Calculated properties

crystal & system & method & remark & result \\
\hline
NiSi(010) (clean surface, Pnma indexing, b = shortest axis) & Ti atom (bonded to 4 O, and to Si of the surface) of intact adsorbed Ti(OiPr)4, coverage = 0.44/nm2 & r2SCAN ΔSCF on r2SCAN+rVV10 geometries & its lab check passed, but had no case like this; the thin slab distorts; the surface is metastable, as it has a lower form; partly dissociated, with a bond stretched by over 18%; its calibration, in a metal, may not carry over; less sure for a transition metal in a compound & core-level Ti 2p3/2 binding energy (from the Fermi level, calibrated to one measured line) 455.76 eV \\
a-HfO$_2$ functionalized with OH at 6.7 groups/nm² & Si atom (in C2H6ClSi; bonded to 2 C and Cl, and to O of the surface) of reacted SiMe2Cl2 (split into C2H6ClSi (on O) and Cl (on Hf)), coverage = 0.84/nm2 & HSE06 ΔSCF on r2SCAN+rVV10 geometries & its lab check passed, but had no case like this; one small patch, and a learned potential made the glass; other products may be lower & core-level Si 2p3/2 binding energy (from the vacuum level of the adsorbate-free surface, calibrated to one measured line) 106.25 eV \\
indium zinc oxide (amorphous, 1 In per 5 Zn) & O atom (bonded to 4 Zn; 2.69 Å from the defect) at two interstitial H from a split H2 (charge 0; as one H on metal and a hydroxyl; the metals nearest to either H are Zn at 1.7 Å, Zn at 1.7 Å, Zn at 2.3 Å, Zn at 2.4 Å and Zn at 2.6 Å) & r²SCAN & such values missed their lab check; a learned potential made the glass & quadrupole coupling C_Q of ¹⁷O 2.62 MHz; field-gradient asymmetry η 0.81 \\
gallium zinc oxide (amorphous, 5 Ga per 1 Zn) & O atom (bonded to 3 Ga; 2.63 Å from the defect) at interstitial H (charge -1; as H on metal; nearest metals Ga at 1.6 Å, Ga at 2.3 Å, Ga at 2.6 Å, Ga at 3.0 Å and Ga at 3.2 Å) & r²SCAN & not checked against measurements; a learned potential made the glass; usually not the lowest form at this charge; without the cell's charged background, about 0.2 eV higher per unit of positive charge; with the core hole its sign may differ & initial-state O 1s binding-energy shift (relative to its element's mean in the defect-free film) 0.24 eV; initial-state O 1s binding-energy shift (relative to the same atom without the defect) -0.12 eV \\
Mg,W-codoped polar orthorhombic HfO$_2$ (Pca2₁) with 6.25% Mg and 6.25% W on the cation sites & no applied stress, one SQS realization with cell contents Hf$_{28}$Mg$_2$W$_2$O$_{64}$ & r2SCAN+rVV10 & not checked against measurements & Hill bulk modulus 207 GPa; Hill shear modulus 111 GPa \\
Ir(111) with no preadsorbed species & band of the O-H stretch of OH bonded to two Ir (one mode per cell) at the reacting site before the step OH* → O* + H* (earlier: OH is adsorbed alone), cell area 1.0 nm² & rev-vdW-DF2 & such values missed their lab check in r2SCAN+rVV10 & harmonic wavenumber 3489 cm-1 \\
uncovered rutile TiO$_2$(110) & reaction N2H4 → NHNH2* + H* (dissociative adsorption), 1.15 nm² surface cell & transition-state theory on rev-vdW-DF2//r2SCAN+rVV10 & r2SCAN+rVV10 missed its lab check on barriers; sensitive to the slab's thickness & log10 of the rate constant of crossing the barrier in s⁻¹ (from the adsorbed state, 100 °C) 6.5; log10 of the rate constant of crossing the barrier in s⁻¹ (from the adsorbed state, 200 °C) 7.8; log10 of the rate constant of crossing the barrier in s⁻¹ (from the adsorbed state, 300 °C) 8.6; log10 of the rate constant of crossing the barrier in s⁻¹ (from the adsorbed state, 400 °C) 9.2 \\
indium zinc oxide (amorphous, 2 In per 1 Zn) & O atom (of a hydroxyl; neighbours Zn at 2.13 Å (which has 5 O), In at 2.17 Å (6 O), In at 2.27 Å (6 O); H at 0.978 Å; 0.98 Å from the defect) at interstitial H (charge +1; as a hydroxyl; nearest metals Zn at 2.4 Å, In at 2.5 Å, Zn at 2.5 Å, In at 2.9 Å and Zn at 3.1 Å), broadening = 1 eV, energy calibrated to expt. ZnO peak & r2SCAN with a full core hole & not checked against measurements; a learned potential made the glass & peak cross-section of the O K-edge absorption (1st of 3 peaks) 1.18 Mb; peak cross-section of the O K-edge absorption (2nd of 3 peaks) 0.99 Mb; peak cross-section of the O K-edge absorption (3rd of 3 peaks) 0.49 Mb \\